DFT results

Calculations on SiH4 adsorbate on the clean (110) surface of molybdenum (molecular adsorbate, areal density 0.89 nm⁻²) with RPBE (remark: the same calculation in r2SCAN+rVV10 missed its lab check; partly dissociated, with a bond stretched by over 18%; at best metastable, as a reacted form is lower in r2SCAN+rVV10) yield an adsorption energy (negative if bound) of -1.87 eV. Calculations on Sb_B–V_N complex in free-standing monolayer h-BN with r²SCAN+rVV10 (remark: depends on the cell's size; not checked against measurements) yield a binding energy (positive if they attract) (between neutral defects) of 3.55 eV. Calculations on a freestanding (101)-oriented tetragonal HfO2 (P42/nmc) thin film with a thickness of 6 cation layers (indexed on a 3.6 × 3.6 × 5.2 Å cell, bare, doped with 2 N for O and 1 O vacancy per 45 Å² cell, dopants in the second cation layer) with r²SCAN+rVV10 (remark: this method missed its lab check; the doped film is only metastable; the doped film is only metastable with the dopants in the middle) yield a segregation energy from the film's middle (negative if favorable) of -0.548 eV per N. With optB88-vdW//rev-vdW-DF2, we obtain for CH2CCHCCH2(ads) → CH2CCHCCH(ads) + H(ads) on RhAl(110) with mixed Al/Rh termination (remark: the same calculation in rev-vdW-DF2 missed its lab check; the barrier may be far too high, as the path may not begin at the reactant's lowest pose) an activation barrier from the adsorbed reactant of 1.02 eV. Calculations on the etch step (*O)2Si(OH)2 + HF(g) + HF(g) → (*O)SiF(OH)2 + *OH + HF(g) (HF breaking the Si-O back bond, with a second HF as the proton's relay) on α-quartz SiO2(0001) with 9.7 OH per nm², all in geminal Si(OH)2 pairs (surface unit cell of 1.44 nm²) with HSE06-D3(BJ)//r²SCAN+rVV10 (remark: not checked against measurements; a better way to the gas may need less) yield a desorption energy of the gaseous product of 0.38 eV. Calculations on the reaction Ru(C2H5)Cp(CO)2(g) → Ru(s) + 3/2 C2H4(g) + 2 C2H2(g) + 2 CO(g) with r²SCAN+rVV10//rev-vdW-DF2 (remark: this method missed its lab check, putting depositions too far uphill) yield an electronic reaction energy of 7.34 eV, a reaction free energy with each gas at 1 bar (200 °C) of 3.57 eV, a reaction free energy with each gas at 1 bar (300 °C) of 2.87 eV and a reaction free energy with each gas at 1 bar (400 °C) of 2.17 eV. With HSE06-D3(BJ)//r²SCAN+rVV10, we obtain for the reaction O-H* + Ru(EtCp)2 → O-Ru(EtCp)* + EtCpH (Ru(EtCp)2 = bis(ethylcyclopentadienyl)ruthenium) on amorphous Ta2O5 with 4.7 OH per nm² (1.27 nm² cell) (remark: not checked against measurements; one patch of a glass that a learned potential made; the slab has a lower form) a reaction energy (from the separated reactants to the adsorbed products) of -0.05 eV, a reaction energy (from the separated reactants to the separated products) of 0.83 eV and a desorption energy of the gaseous product of 0.88 eV. With scalar-relativistic ωB97M-V, we obtain for an isolated N⁰–Au⁰ atom pair (CM-frame energies, classical scattering off the repulsive wall of the lowest electronic state found) (remark: not checked against measurements) a momentum-transfer cross section (at 100 eV) of 2.83 Å², a momentum-transfer cross section (at 300 eV) of 1.74 Å², a momentum-transfer cross section (at 1000 eV) of 0.910 Å² and a momentum-transfer cross section (at 3000 eV) of 0.434 Å². Calculations on bis(ethylcyclopentadienyl)ruthenium adsorbed on a full inhibitor layer of trimethoxy(propyl)silane (bound by Si(nPr)(OMe)3 + H* → SiC5H13O2* + CH4O; 2.3 per nm²), less one molecule per cell, on hydroxylated m-ZrO2(-111) slab carrying 4.5 bridging OH per nm² (1.33 nm² surface unit cell) with transition-state theory on ωB97M-V//r²SCAN+rVV10 (remark: not checked against measurements; with estimated vibrations) yield a Arrhenius activation energy of molecular desorption (250 °C) of 1.28 eV, a log10 of the rate constant of molecular desorption in s⁻¹ (150 °C) of 3.0, a log10 of the rate constant of molecular desorption in s⁻¹ (250 °C) of 5.9 and a log10 of the rate constant of molecular desorption in s⁻¹ (350 °C) of 7.9. Calculations on the reaction O-H* + Hf(NMe2)4 → O-Hf(NMe2)3* + HNMe2 (Hf(NMe2)4 = tetrakis(dimethylamido)hafnium) at a full inhibitor layer of bis(dimethylamino)dimethylsilane (bound by SiMe2(NMe2)2 + H* → SiC4H12N* + C2H7N; 2.0 per nm²) on β-Si3N4(0001) surface with OH and NH densities of 6.0 and 6.0 nm⁻², respectively (1.50 nm² surface unit cell) with optB88-vdW//r²SCAN+rVV10 (remark: not checked against measurements; a higher saddle may lie on the way; from a constrained structure, not a true saddle; the slab has a lower form) yield a transition-state energy (relative to the separated reactants) of 1.58 eV, an activation barrier (from the adsorbed state) of 2.37 eV and a shift of the transition-state energy by the inhibitor (inhibited less uninhibited surface, each at its best site) of 2.71 eV. Calculations on an O atom (bonded to 1 In and 2 Zn; to 1 In and 3 Zn without the defect; 2.96 Å from the defect) at an O vacancy (charge +2; the missing O was bonded to 1 In and 3 Zn; nearest metals Zn at 1.8 Å, Zn at 2.7 Å, In at 3.1 Å, Zn at 3.5 Å and Ga at 3.6 Å) in amorphous In-Ga-Zn oxide (In:Ga:Zn = 2:1:2) with HSE06 on r²SCAN geometries (remark: such values missed their lab check; a learned potential made the glass; includes a lasting rearrangement of the glass) yield a quadrupole coupling C_Q of ¹⁷O of 4.64 MHz. With rev-vdW-DF2, we obtain for SiF(ads) on W(110) (1.14 nm² surface supercell) a work function (12.3 per nm²) of 6.34 eV and a mean Bader charge per adsorbate (12.3 per nm²) of -0.11 e.